| Compound | Case | Theory | Bond order (Wiberg) of the Al–O linkage to the departing fragment | Intrinsic atomic orbital (IAO) charge on the Al center [e] | Intrinsic atomic orbital (IAO) charge of the departing oxygen [e] | Al-O WBO (bond being formed) |
|---|---|---|---|---|---|---|
| second transition state in the aqueous cleavage of the Al-O bond of Al(OH)2(H2O)-OAl(OH)2(H2O) (a cluster model of Al2O3) by oxalic acid | 3 further explicit waters, etchant at 1 mol/L, a path on which the metal first binds the new group; at this point: Al-O forms | ωB97M-V/SMD//B3LYP-D4 | 0.46 | 1.55 | -0.91 | 0.04 |